Simulation summary

When W2S3Se (P3m1) is calculated with GW (G0W0@PBEsol), the calculated VBM–CBM gap is 1.16 eV.
When PtRuGeSi (No. 26) is calculated with DFT-PBE, the calculated VBM–CBM gap is 0.00 eV.
We ran r²SCANh on SiO2 (Fd-3m) and found that its calculated VBM–CBM gap is 6.84 eV. Measurements on SiO2 (amorphous, fused silica) find a band gap of 8.9 eV.
We ran LAK on Ga$_2$B$_2$PSb$_3$ (No. 160) and found that its calculated VBM–CBM gap is 0.00 eV.
We ran GW (G0W0@PBE) on cubic perovskite PbTiO$_3$ (Pm-3m starting model) and found that its calculated VBM–CBM gap is 2.83 eV.
We ran DFT-HSE06 on Sr2TiSnO6 (P4/mmm) and found that its calculated VBM–CBM gap is 3.29 eV.
We ran r²SCAN+D3(BJ) on Mo4SSe7 (Pm) (+1.5% biaxial strain in the (001) plane) and found that its calculated VBM–CBM gap is 0.72 eV.
We ran vdW-DF-C09 on alpha-NbPd$_3$ ((100)-plane biaxial strain: -1.6%) and found that its calculated VBM–CBM gap is 0.00 eV.